DFT results

crystal; space group; system; theory; remark; shortest Mo–N separation, defect charge +5 [Å]
wurtzite InN; P63mc; interstitial Mo; HSE06; this charge state isn't settled; 1.89